formula & system & method & remark & lowest single-hop barrier (charge -1, H moves among the metals) [eV] \\
\hline
H_i in a-InGaZnO$_{4}$ (quench rate 3 K/ps) & mean value over the sites & DFT-r2SCAN & a learned potential made the glass; not checked against measurements; in r2SCAN it would probably ionise first at some sites & 0.68 \\